1. tetragonal titanium trialuminide (I4/mmm), Fe replacing Al (site 2 of 5), 4.17% Fe: PBEsol density of states within about 0.4 eV of the Fermi level 0.451 states/eV per atom, spin polarisation near the Fermi level 1.75 %, net spin moment of the cell 1.749 μB, largest spin moment on one atom 2.062 μB
2. orthorhombic RuSn₄ (Ccce): r2SCAN volume 24.0 Å³ per atom
3. trigonal Ni₂AgIn (P3̄m1): r2SCAN density of states within about 0.4 eV of the Fermi level 0.814 states/eV per atom
4. tetragonal TaCu₅ (P4/mmm), (101) surface plane, 5.2 Å film: MACE-MPA-0 (machine-learned potential) surface energy 1.53 J/m²
5. Ba2Pd5B4 (C2/m), N substituting for B (9-fold site), 1 in 12: SOGGA density of states within about 0.4 eV of the Fermi level 0.288 states/eV per atom
6. trigonal Hf₃AlCN (P3̄m1), neutral Hf vacancy (next to 6 C), 48-atom cell: r2SCAN density of states within about 0.4 eV of the Fermi level 0.346 states/eV per atom
7. Y2IrNiAl (Imm2): PBEsol bulk modulus 116 GPa
8. Mg2Ir3Zn6 (C2/m): r2SCAN formation energy -0.27 eV per atom
9. rhombohedral HfTi₂Cr₂N₅ (R3m), Zr replacing Ti (site 1 of 2), 1 in 8: r2SCAN (remark: doubtful: it includes the strain energy of another functional's geometry) substitution energy 0.36 eV
10. trigonal germanium(II) telluride (P3m1), nanosheet, 2 layers: r²SCAN+rVV10 (remark: doubtful) electron affinity 4.03 eV [experimental value: GeTe (R3m): electron affinity 4.2 eV (2e+20 carriers per cm³, from Al-Al2O3-GeTe junction, tunnelling)]
11. LuInI6 (C2): PET-MAD-S 1.6+D3(BJ) (machine-learned potential) shear modulus (Hill average) 8.14 GPa, Young's modulus (Hill average) 19.95 GPa, Poisson's ratio (Hill average) 0.226
12. tetragonal ordered Ge₀.₅Si₀.₅O₂ (P4̄2₁m), (001) surface plane, 16.8 Å film: PBE0@PBE ionization potential 8.08 eV
13. monoclinic ordered MoSi₀.₅Ge₁.₅ (Cm): r2SCAN density of states within about 0.4 eV of the Fermi level 0.164 states/eV per atom
14. monoclinic AuO (P2₁/c), (110) surface plane, 10.9 Å film: LDA work function 6.64 eV
15. orthorhombic HfTi₂GeO₈ (Immm), (010) surface plane, 9.7 Å film: LDA+U (remark: doubtful: it includes the strain energy of another functional's geometry) surface energy 1.47 J/m²
16. PtCoO2 (R-3m), Pb substituting for Co, 1 in 7: LDA density of states within about 0.4 eV of the Fermi level 0.384 states/eV per atom
17. CrPd₃Cu₃, (0001)-oriented film, about 11 Å thick (on the ordered crystal's own axes), with Mn for the outermost Cr: HISS net magnetic moment 0.68 μB per atom
18. Cs2PdSb2 (C2/c), Ir substituting for Pd, 1 in 6: r²SCAN+D3(BJ)-ATM net spin moment of the cell 1 μB, largest spin moment on one atom 0.595 μB
19. Mg4Au3Cu (R-3m): r2SCAN density of states within about 0.2 eV of the Fermi level 0.273 states/eV per atom
20. tetragonal anhydrous magnesium sulfate (I4̄), (100) surface plane, 13.1 Å film: r²SCAN+D3(BJ) electron affinity 2.98 eV
21. MgTiAuAg (F-43m), (110) surface, 4.6 Å film: MACE-MPA-0 (machine-learned potential) surface energy 0.99 J/m²
22. monoclinic Ni₂Zr₃Ge₄ (C2/m), neutral Ge vacancy (3-fold site), 27-atom cell, from the pure elements: HSE06 (remark: doubtful: it includes the strain energy of another functional's geometry) formation energy 2.90 eV
23. CaBe2N2 (I4/mcm), (100) surface, 11.1 Å film: PBEsol computed band gap 2.19 eV
24. rhombohedral CoNiCu₃ (R3m), (112̄0) surface plane, 3.7 Å film: SOGGA net magnetic moment 0.49 μB per atom